First-principles data

[HSE06 on r²SCAN geometries] amorphous InGaZnO4 with a low mass density of 5.24 g cm⁻³, O atom (bonded to 2 In, 1 Ga and 1 Zn; 2.84 Å from the defect) at interstitial H (charge +1; as a hydroxyl; nearest metals Zn at 2.5 Å, Zn at 2.5 Å, In at 2.8 Å, In at 2.8 Å and Ga at 2.9 Å) (remark: such values missed their lab check; a learned potential made the glass; includes a lasting rearrangement of the glass): ¹⁷O quadrupolar coupling constant C_Q = 2.17 MHz